Compound, Case, Method, Remark, Smallest bond length d(Ir–Ir) [Å], Ir-Ir bond length (max) [Å], Ir(surface)-Cl(adsorbate) bond distance [Å]
pristine iridium (111) substrate, "surface Ir atom (bonded to 9 Ir, and to Cl of the adsorbate; level with the adsorbate-free surface's top heavy atom; one of 3 alike) beside reacted SiMe3Cl (split into C3H9Si (on Ir) and Cl (on Ir)), areal coverage of 0.98 per square nanometer", r2SCAN+rVV10, other products may be lower, 2.63, 2.80, 2.49